Computed values

Crystal, Symmetry, Case, Theory, Remark, E_surf [J m⁻²]
Y3Ni2Zn, P4/mmm, "(101) surface, 12.9 Å film", MS0, doubtful: it includes the strain energy of another functional's geometry, 1.5
ordered Hf0.5Ti0.5N, "P6_3/mmc, no. 194", "(11-20) face, 4.6 Å film", HSE06, doubtful: it includes the strain energy of another functional's geometry, 2.7
Rh2InP, Pmmn, "(100) surface, 5.3 Å film", r2SCAN, -, 1.5
Ca2YZn3, "P4/mmm, no. 123", "(110) face, 10.1 Å film", r2SCAN+SOC, doubtful: it includes the strain energy of another functional's geometry, 0.9
W6Mo, "Fmmm, no. 69", "(100) face, 7.9 Å film", mBEEF, doubtful: it includes the strain energy of another functional's geometry, 3.9
Ag2Al, C2/c, "(100) surface, 3.5 Å film", PET-MAD-S 1.6 (machine-learned potential), -, 1.1
CsRbAuP, "Ama2, no. 40", "(010) face, 11.4 Å film", LDA, doubtful: it includes the strain energy of another functional's geometry, 0.6
BaVNiP2, "I-4m2, no. 119", "(100) face, 3.9 Å film", PBEsol, -, 1.3